Calculated properties

compound & case & method & remark & result \\
\hline
amorphous HfO$_{2}$ at an OH density of 6.7 per nm² with adsorbed Mo(cht)(CO)$_{2}$*, formed by loss of CO from Mo(cht)(CO)$_{3}$ & H2 adsorbed, in-plane cell area 1.19 nm², pressure of the gas 10 Pa & transition-state theory on r2SCAN+rVV10 & not checked against measurements; one patch of a glass that a learned potential made; the precursor's own reaction is doubtful; the reference surface relaxed to a lower form & log10 of the equilibrium fractional coverage by the intact molecule, ignoring reactions (250 °C) -8.0 \\
O-terminated TiN(111) with 1 ML O on the sites of the next N layer and H on 1/3 of the O atoms & reaction O-H* + Ru(PhEt)(Et-chd) → O-Ru(Et-chd)(PhEt·H)* (Ru(PhEt)(Et-chd) = (1-ethyl-1,4-cyclohexadiene)(ethylbenzene)ruthenium), 0.93 nm² supercell & rev-vdW-DF2//r2SCAN+rVV10 & not checked against measurements; the path runs on past a lower product & reaction energy (from the separated reactants to the adsorbed products) -0.04 eV \\
clean W(110) surface & trichloro(cyclopentadienyl)hafnium adsorbed on a full inhibitor layer of butanethiol (bound by BuSH → C4H9S* + ½ H2; 6.1 per nm²), less one molecule per cell,, 1.48 nm² supercell & rev-vdW-DF2//r2SCAN+rVV10 & not checked against measurements; the reference layer relaxed to a lower form & molecular adsorption energy (negative if bound) -0.43 eV \\
bare Cu(111) & (2,4-dimethylpentadienyl)(ethylcyclopentadienyl)ruthenium adsorbed on a full inhibitor layer of 3-hexyne (bound by hexyne → C6H9* + ½ H2; 2.7 per nm²), less one molecule per cell,, 1.48 nm² cell, gas at 10 Pa & transition-state theory on rev-vdW-DF2//r2SCAN+rVV10 & not checked against measurements; with estimated vibrations & log10 of the equilibrium fractional coverage by the intact molecule, ignoring reactions (250 °C) -8.0 \\
bare Co(0001) & reaction CoCp2 → C10H9Co* + H* (by C-H scission; CoCp2 = bis(cyclopentadienyl)cobalt) at a full inhibitor layer of aniline (bound by aniline → C6H6N* + ½ H2; 2.0 per nm²), less one molecule per cell,, 1.47 nm² cell, gas at 10 Pa & transition-state theory on rev-vdW-DF2//r2SCAN+rVV10 & not checked against measurements; an unconfirmed saddle; its electronic state is in doubt; with estimated vibrations & log10 of the reverse rate constant in s⁻¹ (250 °C) 4.5 \\
amorphous Al$_{2}$O$_{3}$ surface with an OH density of 7.2 nm⁻² & reaction O-[C3H9Si]* + WOCl4 → O-WCl4(O[C3H9Si])* at a full inhibitor layer of (dimethylamino)trimethylsilane (bound by SiMe3(NMe2) + H* → SiC3H9* + C2H7N; 2.7 per nm²), in-plane cell area 1.11 nm², pressure of the gas 10 Pa & transition-state theory on rev-vdW-DF2//r2SCAN+rVV10 & not checked against measurements; one patch of a glass that a learned potential made; the product can fall back, so it assumes a further step that takes 1 s; the slab has a lower form; with estimated vibrations & log10 of the net rate per site in s⁻¹, ignoring competing reactions (250 °C) -10.9; log10 of the net rate per site in s⁻¹, ignoring competing reactions (400 °C) -9.5; log10 of the net rate per site in s⁻¹, ignoring competing reactions (550 °C) -10.3 \\
bare Ru(0001) & reaction [C5H7O2]* + HfCp2Me2 → Me* + [C5H7O2]Hf(C5H5)2Me* (HfCp2Me2 = bis(cyclopentadienyl)dimethylhafnium) at a full inhibitor layer of acetylacetone (enol) (bound by Hacac → C5H7O2* + ½ H2; 2.5 per nm²), less one molecule per cell,, 1.57 nm² cell & rev-vdW-DF2//r2SCAN+rVV10 & not checked against measurements & reaction energy (from the separated reactants to the adsorbed products) -1.51 eV \\
clean Mo(110) surface & reaction CHO2* + H2 → HCOOH + H* at a full inhibitor layer of HCOOH (bound by HCOOH → CHO2* + ½ H2; 7.2 per nm²), 1.54 nm² supercell & rev-vdW-DF2//r2SCAN+rVV10 & r2SCAN+rVV10 missed its lab check on layers' densities and losses; a lower path may exist; the saddle may be that of another motion & activation barrier (from the adsorbed state) 1.54 eV; transition-state energy (relative to the separated reactants) 1.44 eV \\
amorphous MoO$_{3}$ with an OH density of 4.1 nm⁻², as a model of native Mo oxide & reaction Ru(EtCp)2 → C14H17Ru* + H* (by C-H scission, and then H2O leaves to the gas; Ru(EtCp)2 = bis(ethylcyclopentadienyl)ruthenium) at a full inhibitor layer of (dimethylamino)trimethylsilane (bound by SiMe3(NMe2) + H* → SiC3H9* + C2H7N; 2.7 per nm²), in-plane cell area 1.46 nm², pressure of the gas 10 Pa & transition-state theory on optB88-vdW//r2SCAN+rVV10 & not checked against measurements; one patch of a glass that a learned potential made; with estimated vibrations & Arrhenius activation energy of desorption of the gaseous product (250 °C) 0.76 eV; log10 of the rate constant of desorption of the gaseous product in s⁻¹ (250 °C) 5.3 \\
pristine W-terminated WC(0001) surface & reaction Hf(NEtMe)4 → C12H31HfN4* + H* (by C-H scission; Hf(NEtMe)4 = tetrakis(ethylmethylamido)hafnium), 0.88 nm² supercell & rev-vdW-DF2//r2SCAN+rVV10 & r2SCAN+rVV10 missed its lab check on barriers; a lower, reacted state exists; crowded by its periodic images & activation barrier (from the adsorbed state) 0.40 eV \\
methylated amorphous SiO$_{2}$ with 2.8 Si-CH$_{3}$/nm² and 1.4 OH/nm² (model of SiOCH) & reaction O-[C3H9Si]* + Si(NCO)4 → O-Si(NCO)3* + [C3H9Si]NCO at a full inhibitor layer of (dimethylamino)trimethylsilane (bound by SiMe3(NMe2) + H* → SiC3H9* + C2H7N; 0.7 per nm²), in-plane cell area 1.45 nm², pressure of the gas 10 Pa & transition-state theory on r2SCAN+rVV10 & not checked against measurements; one patch of a glass that a learned potential made; the slab may have a lower form; with estimated vibrations & log10 of the prefactor of the reaction from the adsorbed state in s⁻¹ (250 °C) 11.0; log10 of the rate constant of the reaction from the adsorbed state in s⁻¹ (250 °C) -11.0 \\
distorted cubic TaN(100), bare & reaction [C4H12NSi]* + Ta(NMe2)5 → NMe2* + [C4H12NSi]Ta(NMe2)4* (Ta(NMe2)5 = pentakis(dimethylamido)tantalum) at a full inhibitor layer of bis(dimethylamino)dimethylsilane (bound by SiMe2(NMe2)2 → SiC4H12N* + C2H6N*; 1.3 per nm²), 1.54 nm² supercell & optB88-vdW//r2SCAN+rVV10 & not checked against measurements; from a constrained structure, not a true saddle; its electronic state is in doubt; the ideal slab's distortion is peculiar to this cell & transition-state energy (relative to the separated reactants) 4.82 eV; activation barrier (from the adsorbed state) 5.92 eV \\
clean Pt(111) surface & reaction MoCl5 → MoCl4* + Cl* at a full inhibitor layer of pyridine (bound by pyridine → C5H4N* + ½ H2; 4.2 per nm²), less one molecule per cell,, 1.67 nm² supercell & r2SCAN+rVV10 & an unconfirmed saddle; the inhibitors move aside, over an unknown barrier & Bader charge of the reacting Mo atom at the transition state 1.67 e; Bader charge of the reacting Cl atom at the transition state -0.46 e \\
β-Si3N4(0001) with 6.0 OH and 6.0 NH per nm², carrying the product of O-H* + Mo(MeCp)(CO)2(NO) → O-Mo(CO)2(NO)* + MeCpH & reaction Mo(CO)2(NO)* + H2 → Mo(CO)(NO)(H2)* + CO, in-plane cell area 1.50 nm², pressure of the gas 10 Pa & transition-state theory on ωB97M-V//r2SCAN+rVV10 & not checked against measurements; a higher saddle may lie on the way; the precursor's own reaction is doubtful; the saddle may be that of another motion; the slab has a lower form & Arrhenius activation energy of the reaction from the adsorbed state (250 °C) 0.99 eV; log10 of the rate constant of the reaction from the adsorbed state in s⁻¹ (250 °C) 4.6; log10 of the reverse rate constant in s⁻¹ (250 °C) 12.3; log10 of the reaction probability per collision (250 °C) -8.6 \\
amorphous Ta$_{2}$O$_{5}$ surface with an OH density of 4.7 nm⁻² & reaction O-H* + MoCp2H2 → O-MoH(C5H5)2* + H2 (MoCp2H2 = bis(cyclopentadienyl)dihydridomolybdenum), in-plane cell area 1.27 nm², pressure of the gas 10 Pa & transition-state theory on ωB97M-V//r2SCAN+rVV10 & r2SCAN+rVV10 missed its lab check on sticking probabilities; a lower path may exist; a structure isn't fully relaxed; one patch of a glass that a learned potential made; the slab has a lower form & log10 of the net rate per site in s⁻¹, ignoring competing reactions (150 °C) -5.2; log10 of the net rate per site in s⁻¹, ignoring competing reactions (250 °C) -2.2; log10 of the net rate per site in s⁻¹, ignoring competing reactions (350 °C) -1.8; log10 of the net rate per site in s⁻¹, ignoring competing reactions (450 °C) -1.7 \\
Si(100)-(2×1) surface with one NH$_{2}$ and one H per dimer and all NH$_{2}$ groups aligned on one side of the row & reaction N-H* + MoCl5 → N-MoCl4* + HCl at a full inhibitor layer of butanethiol (bound by BuSH + NH2* → C4H9S* + NH3; 3.4 per nm²), less one molecule per cell,, in-plane cell area 1.18 nm², pressure of the gas 10 Pa & transition-state theory on r2SCAN+rVV10 & not checked against measurements; from a constrained structure, not a true saddle; the products lie above the transition state; with estimated vibrations & log10 of the net rate per site in s⁻¹, ignoring competing reactions (250 °C) 0.7; log10 of the net rate per site in s⁻¹, ignoring competing reactions (400 °C) 0.1; log10 of the net rate per site in s⁻¹, ignoring competing reactions (550 °C) -0.3 \\